1. laitakarite (Bi4Se3), +1.6% biaxial strain parallel to (0001), zero out-of-plane strain: PBE+D3(BJ) nearest-neighbor distance averaged over all atoms 2.979 Å, d_min(Bi–first shell) 2.918 Å, maximum distance from Bi to its first-shell neighbors 3.483 Å
2. CdZn3S2Te2 (Amm2), Imm2 order: PBEsol atomic volume 25 Å³/atom